Calculated properties

At the r2SCAN meta-GGA level, Ta$_{5}$RuRh$_{4}$ [P4/mmm] shows a bulk modulus B$_{0}$ of 257 GPa.
According to r2SCAN meta-GGA, Na4Sn4(C2O4)3F6 [P-1] has an energy above hull (E$_{hull}$) of 114 meV/atom, an E$_{coh}$ of 4.99 eV atom⁻¹, a theoretical density of 3.55 g/cm3 and an E$_{form}$ (SOC) of -1.782 eV atom⁻¹.